Computed values

Within PBEsol+U, BaCuCrF6 (space group C2) is found to have a maximum atom-resolved spin moment of 2.871 μB.
RuCuF6 (space group P-31c) was studied in GGA-PBEsol (remark: without LO-TO splitting), where its highest-frequency Γ mode without LO–TO splitting equals 609 cm^-1.
HfCoNiSi$_2$ (space group Cccm) was studied in MACE-MPA-0 (machine-learned potential) (remark: without LO-TO splitting), where its highest-frequency Γ mode without LO–TO splitting equals 479 cm^-1.
Sr2HfPtO6 (space group C2/m) (at 20 GPa) was studied in HSE, where its length of lattice vector a equals 9.514 Å, its length of lattice vector b equals 5.454 Å, its unit-cell edge length c equals 5.576 Å, its ρ equals 9.112 g/cm3, its average nearest-neighbor distance equals 2.048 Å and its d$_{min}$(Sr–first shell) equals 2.428 Å.
Fe$_7$InCN (space group F$\bar{4}$3m) was studied in GGA-PBEsol, where its length of lattice vector a equals 7.493 Å, its ρ equals 8.395 g/cm3 and its average nearest-neighbor distance equals 2.022 Å.
Within GGA-PBEsol, MnFe$_2$Al$_4$ (space group R$\bar{3}$m) (pressurized to 20 GPa) (remark: doubtful) is found to have a net magnetic moment μ of 0.00 μB/atom.
Within r²SCAN, Mg$_4$ZnSeTe$_4$ (space group I$\bar{4}$m2) (fixed Cd$_4$ZnSeTe$_4$ cell) is found to have a calculated direct band gap of 2.250 eV.
Within GGA-PBEsol, Au4SeS (space group R-3m) is found to have a cell volume per atom of 18.3 Å^3/atom.